DFT results

* RhSbAs [P21/c, No. 14]: DFT-r2SCAN volume per atom 19.7 A^3/atom
* Ag23LiS8F8 [P1, No. 1]: DFT-r2SCAN theoretical density 6.77 g/cm³, energy relative to competing phases 22 meV/atom, cohesion energy 3.09 eV atom⁻¹
* LaIr2In7 [I4/mmm], (103) surface: DFT-r2SCAN surface formation energy 0.95 J/m²
* ZnOs5Ge4 [P4/mmm, No. 123]: DFT-r2SCAN theoretical density 15.70 g/cm³, energy relative to competing phases 273 meV/atom, cohesion energy 5.53 eV atom⁻¹, N(E_F) 0.53 per eV per atom
* Ga2Mg2SeS4 [P3m1, No. 156], (01-11) facet: r²SCAN+rVV10 surface formation energy 0.66 J/m²
* CrTa11N12 [R32]: DFT-PBEsol theoretical density 14.66 g/cm³, energy relative to competing phases 37 meV/atom, N(E_F) 0.16 per eV per atom
* GaAu15Ag20 [Pmm2, No. 25]: DFT-r2SCAN compression modulus 122 GPa
* Ag16Sn7TaTe8S16 [P1]: r²SCAN+rVV10 shear modulus 12 GPa, E 33 GPa
* V2PdO6 [P42/mnm, No. 136], (110) facet: r²SCAN+U+rVV10 surface formation energy 0.81 J/m²
* InCu2Pd8 [C2/m, No. 12], N_i center: DFT-r2SCAN binding energy for single-N insertion -1.73 eV, V(host + one N atom) − V(host) 9.7 Å^3, change in total magnetic moment of the cell on adding one N atom 0.00 μB
* Y4SiTe3 [Cmmm, No. 65]: r²SCAN+rVV10 heat of formation -1.49 eV atom⁻¹
* GaMnRbF6 [P312, No. 149]: DFT-r2SCAN heat of formation -2.97 eV atom⁻¹
* double perovskite MnMgLa2O6: r²SCAN+U maximum local magnetic moment 2.57 μB, magnetization 0.00 T, E(lowest non-FM order) − E(FM) -3 meV per magnetic atom
* Zr2Ba3O7 [I4/mmm, No. 139]: DD-RSH-CAM with spin-orbit coupling computed DD-RSH-CAM minimum direct gap minus fundamental gap 0.21 eV
* 1T-ZrS2 [P-3m1, No. 164], (0001) facet: r²SCAN+D4 surface formation energy 0.11 J/m²
* OsFe3Sc2 [P63/mmc, No. 194]: DFT-r2SCAN formation energy E_f of the most favorable swap defect between two different elements 0.03 eV
* Zn7Y16PbS32 [P-43m, No. 215], (111) facet: DFT-r2SCAN surface formation energy 0.72 J/m²
* Sc2VIr5B2 [P4/mbm]: DFT-r2SCAN magnetic moment 0.00 μB/atom
* Al3CuSc6 [C2/m, No. 12]: DFT-r2SCAN heat of formation -0.33 eV atom⁻¹
* GaPt5Sc2 [Pbam, No. 55]: DFT-r2SCAN heat of formation -1.11 eV atom⁻¹
* HgTl2SiTe4 [I-42m, No. 121]: DFT-r2SCAN heat of formation -0.27 eV atom⁻¹
* ordered Cd0.6Zn0.4Te0.2Se0.8 [Cm, No. 8]: r²SCAN+rVV10 shear modulus 19 GPa, E 50 GPa
* LaRu4B4 [P42/n]: DFT-r2SCAN compression modulus 235 GPa
* V4SrO8 [C2/m, No. 12], element: O, face: (1 1 -2): r²SCAN+U energy to create one oxygen vacancy on a crystal facet 3.95 eV